Simulation summary

compound & symmetry & functional & result \\
\hline
Ti8Mo2Rh & C2/m & DFT (r2SCAN) & number of electrons in occupied 3d states per Ti atom 2.9; centre of gravity of the occupied Ti 3d states with respect to the Fermi energy -1.44 eV; number of electrons in occupied 4d states per Mo atom 5.5; centre of gravity of the occupied Mo 4d states with respect to the Fermi energy -1.90 eV; number of electrons in occupied 4d states per Rh atom 8.3; centre of gravity of the occupied Rh 4d states with respect to the Fermi energy -3.35 eV \\
C$_{18}$H$_{17}$ClFNOS & P2$_1$, monoclinic & r2SCAN+rVV10 & number of electrons in occupied 2p states per N atom 3.7; normalized first moment of the occupied N 2p projected density of states about the VBM -5.21 eV; number of electrons in occupied 3p states per S atom 4.0; normalized first moment of the occupied S 3p projected density of states about the VBM -2.56 eV; number of electrons in occupied 3p states per Cl atom 5.0; normalized first moment of the occupied Cl 3p projected density of states about the VBM -4.09 eV \\
In$_3$NbTi$_4$ & I4/mmm, tetragonal & DFT (r2SCAN) & number of electrons in occupied 3d states per Ti atom 2.9; centre of gravity of the occupied Ti 3d states with respect to the Fermi energy -1.33 eV; number of electrons in occupied 4d states per Nb atom 4.5; centre of gravity of the occupied Nb 4d states with respect to the Fermi energy -1.45 eV; number of electrons in occupied 5s states per In atom 1.1; centre of gravity of the occupied In 5s states with respect to the Fermi energy -6.30 eV \\
CsNBr & P-3m1, trigonal & r2SCAN+rVV10 & number of electrons in occupied 5p states per Cs atom 6.0; normalized first moment of the occupied Cs 5p projected density of states about the VBM -6.42 eV; number of electrons in occupied 2p states per N atom 3.0; normalized first moment of the occupied N 2p projected density of states about the VBM -5.88 eV; number of electrons in occupied 4p states per Br atom 5.8; normalized first moment of the occupied Br 4p projected density of states about the VBM -0.25 eV \\
CeRb$_2$TeO$_6$ & Fm-3m, cubic & DFT (r2SCAN) & number of electrons in occupied 4p states per Rb atom 5.9; normalized first moment of the occupied Rb 4p projected density of states about the VBM -8.38 eV; number of electrons in occupied 5d states per Ce atom 1.5; normalized first moment of the occupied Ce 5d projected density of states about the VBM -2.91 eV; number of electrons in occupied 4f states per Ce atom 0.9; normalized first moment of the occupied Ce 4f projected density of states about the VBM -1.43 eV \\
PaLi$_2$Rb$_2$Te$_4$ & C2/m, monoclinic & r2SCAN+rVV10 & number of electrons in occupied 4p states per Rb atom 6.0; normalized first moment of the occupied Rb 4p projected density of states about the VBM -11.80 eV; number of electrons in occupied 6d states per Pa atom 2.5; number of electrons in occupied 5f states per Pa atom 1.8; normalized first moment of the occupied Pa 5f projected density of states about the VBM -0.69 eV; number of electrons in occupied 5s states per Te atom 1.7 \\
CuRh$_2$Mg & C2/m, monoclinic & DFT (r2SCAN) & number of electrons in occupied 4d states per Rh atom 8.5; centre of gravity of the occupied Rh 4d states with respect to the Fermi energy -2.31 eV; number of electrons in occupied 3d states per Cu atom 9.8; centre of gravity of the occupied Cu 3d states with respect to the Fermi energy -2.73 eV \\
Ir2NdSi2 & No. 129 & DFT (r2SCAN) & number of electrons in occupied 5d states per Nd atom 2.3; centre of gravity of the occupied Nd 5d states with respect to the Fermi energy -2.92 eV; number of electrons in occupied 5d states per Ir atom 8.1; centre of gravity of the occupied Ir 5d states with respect to the Fermi energy -3.37 eV; number of electrons in occupied 3p states per Si atom 2.7; centre of gravity of the occupied Si 3p states with respect to the Fermi energy -4.12 eV \\
Ba2SrWO6 & Fm-3m & DFT (r2SCAN) & number of electrons in occupied 5p states per Ba atom 5.9; normalized first moment of the occupied Ba 5p projected density of states about the VBM -11.26 eV; number of electrons in occupied 5d states per W atom 3.0; normalized first moment of the occupied W 5d projected density of states about the VBM -3.81 eV; number of electrons in occupied 2p states per O atom 5.1; normalized first moment of the occupied O 2p projected density of states about the VBM -1.73 eV \\
In$_6$HfSc & P4/mmm, tetragonal & DFT (r2SCAN) & number of electrons in occupied 5p states per In atom 2.1; centre of gravity of the occupied In 5p states with respect to the Fermi energy -3.83 eV \\
CaIrPtGa2 & P4/nmm & DFT (r2SCAN) & number of electrons in occupied 4p states per Ga atom 2.3; centre of gravity of the occupied Ga 4p states with respect to the Fermi energy -3.67 eV \\
Pd$_2$Mg$_3$Y & P6/mmm, hexagonal & DFT (r2SCAN) & number of electrons in occupied 4d states per Y atom 2.1; centre of gravity of the occupied Y 4d states with respect to the Fermi energy -1.72 eV; number of electrons in occupied 4d states per Pd atom 9.6; centre of gravity of the occupied Pd 4d states with respect to the Fermi energy -3.24 eV \\
InCo$_2$Ta$_2$Sb & I-42d, tetragonal & DFT (r2SCAN) & number of electrons in occupied 5d states per Ta atom 4.0; normalized first moment of the occupied Ta 5d projected density of states about the VBM -2.06 eV; number of electrons in occupied 3d states per Co atom 8.0; normalized first moment of the occupied Co 3d projected density of states about the VBM -1.65 eV; number of electrons in occupied 5s states per In atom 1.1; normalized first moment of the occupied In 5s projected density of states about the VBM -6.11 eV \\
UInCl$_4$ & C2/c, monoclinic & r2SCAN+U & number of electrons in occupied 3p states per Cl atom 5.4; normalized first moment of the occupied Cl 3p projected density of states about the VBM -4.13 eV \\
Ca2RhPdSn4 & Amm2 & DFT (r2SCAN) & number of electrons in occupied 5p states per Sn atom 3.0; centre of gravity of the occupied Sn 5p states with respect to the Fermi energy -3.06 eV \\
VTaO$_4$ & C2/m, monoclinic & r2SCAN+U & number of electrons in occupied 5d states per Ta atom 2.3; normalized first moment of the occupied Ta 5d projected density of states about the VBM -5.38 eV; number of electrons in occupied 3d states per V atom 3.1; normalized first moment of the occupied V 3d projected density of states about the VBM -2.31 eV; number of electrons in occupied 2p states per O atom 4.9; normalized first moment of the occupied O 2p projected density of states about the VBM -4.25 eV \\